{"formula": "V2Ni9Cu", "sg": "P4/mmm", "xc": "r2SCAN + spin-orbit coupling", "magnetic anisotropy constant K [MJ/m³]": -0.096, "magnetic anisotropy ΔE [meV per magnetic atom]": -0.077}
{"formula": "Mn6FeRu", "sg": "Cmmm", "xc": "r2SCAN + spin-orbit coupling", "magnetic anisotropy constant K [MJ/m³]": 0.53, "magnetic anisotropy ΔE [meV per magnetic atom]": 0.052, "anisotropy field [T]": 1.3, "dimensionless magnetic hardness (κ)": 0.80, "theoretical (BH)_max [kJ/m³]": 210}
{"formula": "triclinic Ag2AsO6V", "sg": "P-1", "case": "Vac(O), Wyckoff site 2i, x = 0.4, y = 0.62, z = 0.31", "xc": "HSE06", "remark": "further charges may be stable", "(+2/+1) double donor level above the valence band [eV]": 0.64, "(+2/+1) double donor level below the conduction band [eV]": 2.26, "(+1/0) donor level above the valence band [eV]": 1.56, "(+1/0) donor level below the conduction band [eV]": 1.35}
{"formula": "orthorhombic Au2La5Pd", "sg": "Pbam", "case": "197Au Mössbauer parameters", "xc": "r2SCAN", "gold quadrupole splitting Δ [mm/s]": -3.24, "EFG V_zz (Au) [×10²¹ V/m²]": -29.1, "EFG asymmetry parameter η at the Au site": 0.55}